{"formula": "gaseous BBr2I", "case": "name: dibromoiodoborane", "xc": "PBE0-D3(BJ)//ωB97X-D3(BJ)", "remark": "not checked against measurements", "vertical electron affinity [eV]": 0.66, "EA (adiabatic) [eV]": 1.12, "first VDE of the corresponding monoanion [eV]": 2.03}
{"formula": "gaseous PtO3", "case": "name: platinum trioxide", "xc": "B2GP-PLYP-D3(BJ)//ωB97X-D3(BJ)", "remark": "not checked against measurements", "vertical electron affinity [eV]": 2.66, "EA (adiabatic) [eV]": 2.95, "first VDE of the corresponding monoanion [eV]": 3.93}
{"formula": "gaseous Co(EtCp)2", "case": "name: bis(ethylcyclopentadienyl)cobalt", "xc": "B2GP-PLYP-D3(BJ)//ωB97X-D3(BJ)", "remark": "not checked against measurements", "vertical electron affinity [eV]": 0.43, "EA (adiabatic) [eV]": 0.78, "first VDE of the corresponding monoanion [eV]": 1.35}
{"formula": "gaseous O3", "case": "name: ozone", "xc": "r2SCAN-D4//ωB97X-D3(BJ)", "remark": "not checked against measurements", "vertical electron affinity [eV]": 2.01, "first VDE of the corresponding monoanion [eV]": 2.44}
{"formula": "gaseous MoO2Cl(OEt)", "case": "name: chloro(ethoxo)dioxomolybdenum", "xc": "B2GP-PLYP-D3(BJ)//ωB97X-D3(BJ)", "remark": "not checked against measurements", "vertical electron affinity [eV]": 0.61, "EA (adiabatic) [eV]": 1.67, "first VDE of the corresponding monoanion [eV]": 2.25}
{"formula": "gaseous Ta(O)H2", "case": "name: dihydridooxotantalum", "xc": "ωB97M-V//ωB97X-D3(BJ)", "remark": "not checked against measurements; spin-contaminated", "vertical electron affinity [eV]": 1.02}
{"formula": "gaseous VI3", "case": "name: vanadium triiodide", "xc": "ωB97M-V//ωB97X-D3(BJ)", "remark": "not checked against measurements; probably a little low, as the bonds to iodine come out too short", "vertical electron affinity [eV]": 3.17, "first VDE of the corresponding monoanion [eV]": 3.89}
{"formula": "gaseous SiFI3", "case": "name: fluorotriiodosilane", "xc": "PBE0-D3(BJ)//ωB97X-D3(BJ)", "remark": "not checked against measurements", "vertical electron affinity [eV]": 0.61, "EA (adiabatic) [eV]": 1.70, "first VDE of the corresponding monoanion [eV]": 2.72}
{"formula": "gaseous Mn(OH)(CO)3", "case": "name: tricarbonyl(hydroxo)manganese", "xc": "B2GP-PLYP-D3(BJ)//ωB97X-D3(BJ)", "remark": "not checked against measurements; the double hybrid and the other functionals disagree; spin-contaminated", "vertical electron affinity [eV]": -0.02, "EA (adiabatic) [eV]": 0.47, "first VDE of the corresponding monoanion [eV]": 1.01}
{"formula": "gaseous Fe(NO)2", "case": "name: dinitrosyliron", "xc": "ωB97M-V//ωB97X-D3(BJ)", "remark": "not checked against measurements; spin-contaminated", "vertical electron affinity [eV]": 1.69}
{"formula": "gaseous CuCp(OH)", "case": "name: (cyclopentadienyl)(hydroxo)copper", "xc": "ωB97M-V//ωB97X-D3(BJ)", "remark": "not checked against measurements; the double hybrid and the other functionals disagree", "vertical electron affinity [eV]": 1.82, "adiabatic EA with rearrangement of the anion [eV]": 2.28, "E(neutral) − E(anion) at the rearranged anion geometry [eV]": 2.78}
{"formula": "gaseous CHCl2I", "case": "name: dichloroiodomethane", "xc": "B2GP-PLYP-D3(BJ)//ωB97X-D3(BJ)", "remark": "not checked against measurements", "vertical electron affinity [eV]": 0.14, "electron affinity (adiabatic, anion in loosely held pieces) [eV]": 1.50}
{"formula": "gaseous GeF2I2", "case": "name: difluorodiiodogermane", "xc": "CCSD(T)//ωB97X-D3(BJ)", "remark": "not checked against measurements; probably a little low, as the bonds to iodine come out too short", "vertical electron affinity [eV]": 0.99, "first VDE of the corresponding monoanion [eV]": 3.24}
{"formula": "gaseous MoO2I2", "case": "name: diiododioxomolybdenum", "xc": "ωB97M-V//ωB97X-D3(BJ)", "remark": "not checked against measurements; probably a little low, as the bonds to iodine come out too short", "vertical electron affinity [eV]": 2.55}
{"formula": "gaseous ReS", "case": "name: rhenium monosulfide", "xc": "ωB97M-V//ωB97X-D3(BJ)", "remark": "not checked against measurements; includes a large, rough spin-orbit shift; a ground state's spin is unsure", "vertical electron affinity [eV]": 2.28, "EA (adiabatic) [eV]": 2.29}
{"formula": "gaseous SnBr2I", "case": "name: dibromoiodotin", "xc": "ωB97M-V//ωB97X-D3(BJ)", "remark": "not checked against measurements; probably a little low, as the bonds to iodine come out too short", "vertical electron affinity [eV]": 3.24, "first VDE of the corresponding monoanion [eV]": 4.27}
{"formula": "gaseous InH2I", "case": "name: dihydridoiodoindium", "xc": "B2GP-PLYP-D3(BJ)//ωB97X-D3(BJ)", "remark": "not checked against measurements; probably a little low, as the bonds to iodine come out too short", "vertical electron affinity [eV]": 0.50, "first VDE of the corresponding monoanion [eV]": 1.96}
{"formula": "gaseous CuCl(OH)", "case": "name: chloro(hydroxo)copper", "xc": "ωB97M-V//ωB97X-D3(BJ)", "remark": "not checked against measurements; the double hybrid and the other functionals disagree", "vertical electron affinity [eV]": 3.24, "EA (adiabatic) [eV]": 3.33, "first VDE of the corresponding monoanion [eV]": 3.53}
{"formula": "gaseous CuO", "case": "name: copper monoxide", "xc": "B2GP-PLYP-D3(BJ)//ωB97X-D3(BJ)", "remark": "not checked against measurements; lacks the spin-orbit correction", "vertical electron affinity [eV]": 1.88}
{"formula": "gaseous HfBr", "case": "name: hafnium monobromide", "xc": "CCSD(T)//ωB97X-D3(BJ)", "remark": "not checked against measurements", "vertical electron affinity [eV]": 0.49, "EA (adiabatic) [eV]": 0.59, "first VDE of the corresponding monoanion [eV]": 0.68}
{"formula": "gaseous B(CF3)", "case": "name: (trifluoromethyl)boron", "xc": "ωB97M-V//ωB97X-D3(BJ)", "remark": "not checked against measurements", "vertical electron affinity [eV]": 0.77, "EA (adiabatic) [eV]": 1.01, "first VDE of the corresponding monoanion [eV]": 1.18}
{"formula": "gaseous Mo(MeCp)", "case": "name: (methylcyclopentadienyl)molybdenum", "xc": "PBE0-D3(BJ)//ωB97X-D3(BJ)", "remark": "not checked against measurements", "vertical electron affinity [eV]": 0.78, "EA (adiabatic) [eV]": 0.95, "first VDE of the corresponding monoanion [eV]": 1.05}
{"formula": "gaseous GeCl3I", "case": "name: trichloroiodogermane", "xc": "ωB97M-V//ωB97X-D3(BJ)", "remark": "not checked against measurements; probably a little low, as the bonds to iodine come out too short", "vertical electron affinity [eV]": 1.04, "first VDE of the corresponding monoanion [eV]": 3.44}
{"formula": "gaseous SiBrI", "case": "name: bromoiodosilylene", "xc": "ωB97M-V//ωB97X-D3(BJ)", "remark": "not checked against measurements", "vertical electron affinity [eV]": 1.26, "EA (adiabatic) [eV]": 1.54, "first VDE of the corresponding monoanion [eV]": 1.68}